First-principles data

Compound & Space group & Theory & Result \\
\hline
Y$_{6}$SbP$_{3}$Se$_{2}$ & No. 12 & r²SCAN & D(E$_{F}$) with spin-orbit interaction 0.31 per eV per atom \\
KCr$_{2}$Cl$_{6}$ & No. 162 & r2SCAN+U+rVV10 & shortest Cr–Cl bond length 2.42 angstrom; shortest K–Cl bond length 3.07 angstrom \\
Pd$_{2}$HfSn & No. 59 & r²SCAN & interband part of Im ε(ω) at a photon energy of 0.5 eV 41; interband part of Im ε(ω) at a photon energy of 0.75 eV 26; interband part of Im ε(ω) at a photon energy of 1 eV 21; interband part of Im ε(ω) at a photon energy of 1.25 eV 24; interband part of Im ε(ω) at a photon energy of 1.5 eV 26; interband part of Im ε(ω) at a photon energy of 2 eV 20 \\
Pd4Au3Sn2 & C2/m & r²SCAN & DOS at the Fermi level 0.29 per eV per atom \\